DFT results

* Rb3Ce3GeS8 in No. 166: r²SCAN+rVV10 magnetization 0.026 T, electron spin polarisation at ε_F 100 %
* La2Sb in No. 129: r²SCAN+rVV10 magnetization 0.082 T, electron spin polarisation at ε_F 16 %